First-principles data

| crystal | symmetry | system | theory | shortest Ge–Ge distance [Å] | minimum interatomic distance r$_{min}$ for Ge-W pairs [Å] | minimum interatomic distance r$_{min}$ for Ge-Si pairs [Å] | shortest W–W distance [Å] | minimum interatomic distance r$_{min}$ for W-Si pairs [Å] | shortest Si–Si distance [Å] |
|---|---|---|---|---|---|---|---|---|---|
| WSi$_2$ | I4/mmm, tetragonal | Ge randomly substituted for Si, concentration 5% on the silicon sublattice, 3.2 per 100 sites overall | GGA-PBEsol | 2.66 | 2.62 | 2.61 | 3.18 | 2.57 | 2.57 |